DFT results

Compound	Symmetry	Case	Theory	Remark	Mo 3d core-level shift relative to the perfect crystal [eV]
2H-MoS2	P63/mmc	C on S's site next to Cl on S's site, 2H polytype, at the measured lattice, charge +1, atom: Mo with 1 C at 2.01 Å, 4 S at 2.40 to 2.41 Å and 1 Cl at 2.52 Å, 2.0 Å from the defect	PBEsol ΔSCF on r²SCAN geometries	such values missed their lab check, which had only other elements	0.34